Computed values

According to r2SCAN+U, MnP₂O₇ (#176) has a density of 3.10 g/cm³ and an energy above competing phases of 9 meV/atom.
At the r²SCAN level, Li₂CaGeO₄ (#121) shows a density of 3.66 g/cm³, an energy above competing phases of -15 meV/atom and a cohesive energy of 5.01 eV/atom.
According to r²SCAN, Cs2Te2 (Pbam) has a density of 4.71 g/cm³, an energy above competing phases of -33 meV/atom and a cohesive energy of 2.56 eV/atom.
According to r2SCAN+U, titanium vanadium oxide (TiVO₄) (#2) has a density of 4.47 g/cm³.
At the r2SCAN+rVV10 level, strontium tin sulfide (Sr₂SnS₄) (#40) shows a density of 3.75 g/cm³, an energy above competing phases of 20 meV/atom and a cohesive energy of 4.44 eV/atom. In experiments on Sr2SnS4 (orthorhombic), the density is 3.66 g/cm³ (calculated from larger X-ray cell).
At the r²SCAN level, K₈Sb₂Se (#71) shows a density of 2.48 g/cm³, an energy above competing phases of 24 meV/atom and a cohesive energy of 2.05 eV/atom.
At the r²SCAN level, V₅SiC₂ (#140) shows a density of 6.01 g/cm³, an energy above competing phases of 16 meV/atom, a cohesive energy of 6.02 eV/atom and a states at Fermi level of 0.39 per eV per atom.
At the r²SCAN level, vanadium antimonide (V₅Sb₄) (#87) shows a density of 6.68 g/cm³, an energy above competing phases of 65 meV/atom, a cohesive energy of 3.94 eV/atom and a states at Fermi level of 0.31 per eV per atom.
At the r²SCAN level, Mn13Si3 (P4mm) shows a density of 6.61 g/cm³, an energy above competing phases of 60 meV/atom, a cohesive energy of 3.65 eV/atom and a states at Fermi level of 0.61 per eV per atom.
At the r²SCAN level, Pd7Au3 (C2/m) shows a density of 14.14 g/cm³, an energy above competing phases of 4 meV/atom, a cohesive energy of 3.96 eV/atom and a states at Fermi level of 1.07 per eV per atom.
At the r²SCAN level, Fe₃Co₄Ga intermetallic (#123) shows a density of 8.56 g/cm³, an energy above competing phases of 0 meV/atom, a cohesive energy of 4.71 eV/atom and a states at Fermi level of 0.17 per eV per atom.
At the r2SCAN+rVV10 level, (BrOF2)(AsF6) (Pna21) shows a density of 3.51 g/cm³, an energy above competing phases of 10 meV/atom and a cohesive energy of 2.92 eV/atom.
According to r2SCAN+U+rVV10, strontium vanadium oxide (Sr₄V₄O₁₁) (#6) has a density of 5.18 g/cm³ and an energy above competing phases of 27 meV/atom.
According to r2SCAN+rVV10, MgZr(PO₄)₂·4H₂O (#2) has a density of 2.73 g/cm³, an energy above competing phases of -10 meV/atom and a cohesive energy of 4.87 eV/atom.
According to r2SCAN+rVV10, LaP₃O₉·3H₂O (#174) has a density of 3.05 g/cm³, an energy above competing phases of 34 meV/atom and a cohesive energy of 4.94 eV/atom.
According to r²SCAN, HfZr₂Ni intermetallic (#63) has a density of 8.88 g/cm³, an energy above competing phases of 21 meV/atom, a cohesive energy of 5.83 eV/atom and a states at Fermi level of 1.09 per eV per atom.